Computed values

When trigonal Br6CsRbTi (P312) is calculated with r2SCAN+rVV10 shifted to the HSE06 gap, the refractive index at 589 nm (E ⊥ c) is 1.95 and the nc(589 nm) is 2.02.
When CuHg3S4 (Pmn21) is calculated with r2SCAN, the electric field gradient Vzz at Cu is -1.11 ×10²¹ V/m², the copper electric field gradient (EFG) asymmetry parameter is 0.35, the Cu quadrupolar coupling constant CQ (absolute value) is 5.89 MHz and the position of the highest-frequency peak in the copper NQR spectrum is 3.00 MHz.
We ran r2SCAN on orthorhombic Fe2Pd3Rh (Cmmm) and found that its Re εr at 633 nm wavelength is -9.4 and its absorptive part ε2 of the complex permittivity for 633 nm light is 30.
We ran r2SCAN on rhombohedral Pd8PtSr3 (R-3m) and found that its width of the energy range where the principal components of Re ε differ in sign is 0.00 eV and its interband ε2 averaged over 800–2500 nm is 39.
We ran r2SCAN on orthorhombic CsF6ScZn (Imma) and found that its heat of formation is -3.47 eV atom⁻¹.
When tetragonal Ir3NiSi2 (P-4m2) is calculated with r2SCAN, the ħω_p (intraband, unscreened) is 7.04 eV, the minimum unscreened plasma energy over polarizations is 6.58 eV, the lowest bulk plasmon energy is 22.54 eV, the −ε′/ε″ (633 nm) is 0.77, the solar-weighted absorptance of an optically thick sample is 28 % and the T_lum (film thickness 10 nm) is 33 %.
We ran HSE06 on monoclinic As2Ba4ClI (P2/m) and found that its computed lowest direct bandgap is 1.66 eV, its bandgap calculated with spin–orbit coupling (SOC) is 1.63 eV and its computed minimum vertical band gap in the presence of SOC is 1.63 eV.
When monoclinic NpSe4Tl2Y (P2/m) is calculated with r2SCAN+rVV10, the electric field gradient Vzz at Y is 1.05 ×10²¹ V/m² and the yttrium electric field gradient (EFG) asymmetry parameter is 0.10.
When orthorhombic CoGe3Sr (Cmmm) is calculated with r2SCAN, the Co quadrupolar coupling constant CQ (absolute value) is 38.8 MHz and the position of the highest-frequency peak in the cobalt NQR spectrum is 7.67 MHz.
When tetragonal AlAuGa (P4/nmm) is calculated with r2SCAN, the small-sphere absorption in water over the 400–700 nm range is 17 μm²/μm³ and the small-sphere absorption in water over the 700–1350 nm range is 3.7 μm²/μm³.
When TlAg2CuF8 (I-4) is calculated with r2SCAN, the closest Cu–F contact distance is 1.89 Å, the closest Ag–F contact distance is 2.13 Å and the closest Tl–F contact distance is 2.21 Å.
We ran r2SCAN on cubic F6SrTh (Fm-3m) and found that its E_above_hull is 153 meV atom⁻¹, its energy of cohesion is 5.88 eV atom⁻¹, its volumetric mass density is 3.57 g/cm3 and its spin-orbit-corrected formation energy per atom is -4.256 eV atom⁻¹.
We ran r2SCAN on orthorhombic AsHfNb (Pnma) and found that its D(EF) with spin-orbit interaction is 0.45 per eV per atom.
We ran HSE06 on tetragonal Bi2Mg4RbSb (P4/mmm) and found that its computed energy gap is 1.21 eV.
We ran r2SCAN on B1 scandium monosulphide and found that its density of states at the Fermi level is 0.51 per eV per atom.
We ran r2SCAN on monoclinic Au8Bi3Ge3 (C2/m) and found that its cell volume per atom is 21.7 Å3/atom.
We ran r2SCAN on monoclinic B5Be6CsNa2O15 (C2) and found that its electric field gradient Vzz at Cs is -6.18 ×10²¹ V/m², its cesium electric field gradient (EFG) asymmetry parameter is 0.64, its Cs quadrupolar coupling constant CQ (absolute value) is 0.512 MHz, its position of the highest-frequency peak in the cesium NQR spectrum is 0.105 MHz, its electric field gradient Vzz at Na is -0.75 ×10²¹ V/m² and its sodium electric field gradient (EFG) asymmetry parameter is 0.76.
We ran HSE06 on tetragonal CrMg30O32V (P4/mmm) and found that its max abs(m) in Cr atomic spheres is 3.18 μB and its max abs(m) in V atomic spheres is 2.23 μB.
We ran r2SCAN on orthorhombic Mg2ZnZr (Pmmm) and found that its net magnetization is 0.00 μB/atom.
We ran r2SCAN+rVV10 on Ac2BiScS6 (P21/c) and found that its electric field gradient Vzz at Bi is 9.56 ×10²¹ V/m², its bismuth electric field gradient (EFG) asymmetry parameter is 0.66, its Bi quadrupolar coupling constant CQ (absolute value) is 97.5 MHz, its position of the highest-frequency peak in the bismuth NQR spectrum is 15.7 MHz, its electric field gradient Vzz at Sc is 1.51 ×10²¹ V/m² and its scandium electric field gradient (EFG) asymmetry parameter is 0.33.
We ran r2SCAN+U on rhombohedral CoCuLa2O6 (R-3) and found that its effective mass of electrons is 1.40 mₑ.
When C11H14ClNO3S (P-1) is calculated with r2SCAN+rVV10, the cell volume per atom is 9.7 Å3/atom.
We ran r2SCAN on monoclinic C3Nb2S3Zr4 (C2/c) and found that its number of 4d electrons per zirconium atom in filled states is 3.0, its normalized first moment of the occupied Zr 4d projected density of states about EF is -3.88 eV, its number of 4d electrons per niobium atom in filled states is 4.0, its normalized first moment of the occupied Nb 4d projected density of states about EF is -3.64 eV, its number of 2p electrons per carbon atom in filled states is 3.3 and its normalized first moment of the occupied C 2p projected density of states about EF is -4.03 eV.
We ran r2SCAN on tetragonal LaPd9Zr2 (P4/mmm) and found that its number of 4d electrons per palladium atom in filled states is 9.3 and its normalized first moment of the occupied Pd 4d projected density of states about EF is -3.37 eV.
We ran r2SCAN on Ba12Ag6In (Im-3) and found that its number of 5p electrons per indium atom in filled states is 3.7 and its normalized first moment of the occupied In 5p projected density of states about EF is -0.56 eV.
When orthorhombic FeIrZn (Cmcm) is calculated with r2SCAN, the D(EF) with spin-orbit interaction is 0.49 per eV per atom and the cohesive energy Ec including the spin-orbit interaction is 4.33 eV atom⁻¹.
When tetragonal rubidium tetrafluoroaluminate (I4/mcm) is calculated with r2SCAN, the number of 4p electrons per rubidium atom in filled states is 6.0, the barycentre of the filled part of the Rb 4p band referenced to the valence band edge Ev is -6.58 eV, the number of 3p electrons per aluminum atom in filled states is 0.5, the barycentre of the filled part of the Al 3p band referenced to the valence band edge Ev is -3.57 eV, the number of 2p electrons per fluorine atom in filled states is 5.7 and the barycentre of the filled part of the F 2p band referenced to the valence band edge Ev is -1.70 eV.
When Bi2OSe2 (Cmc21) is calculated with r2SCAN+rVV10, the electric field gradient Vzz at O is -7.42 ×10²¹ V/m², the oxygen electric field gradient (EFG) asymmetry parameter is 0.28, the O quadrupolar coupling constant CQ (absolute value) is 4.59 MHz and the position of the highest-frequency peak in the oxygen NQR spectrum is 1.36 MHz.
When monoclinic Cl7IrNa3 (Cm) is calculated with r2SCAN+rVV10, the average atomic basin volume of sodium from Bader analysis is 9.7 Å^3, the average atomic basin volume of iridium from Bader analysis is 14.1 Å^3 and the average atomic basin volume of chlorine from Bader analysis is 32.1 Å^3.
When hexagonal Au6HfZn6 (P6/mmm) is calculated with r2SCAN, the CIELAB lightness L* is 82, the a* is 2, the CIELAB b* is -1 and the chroma (C*ab) is 2.
When trigonal AsCoO6Pt (P-31c) is calculated with r2SCAN+U (remark: metallic, and in good metals electrons carry most of the heat), the B/G ratio is 1.95, the longitudinal wave velocity is 5.99 km s⁻¹, the transverse sound velocity is 3.31 km s⁻¹, the vm is 3.69 km s⁻¹, the Debye temperature is 504 K and the lower limit of lattice thermal conductivity is 1.5 W/mK.
When CrO(PO4) (P-1) is calculated with r2SCAN+U, the C44 is 32.4 GPa, the C55 is 49.9 GPa, the C66 is 68.3 GPa, the C14 is 18.3 GPa, the C15 is 35.0 GPa and the C16 is 17.4 GPa.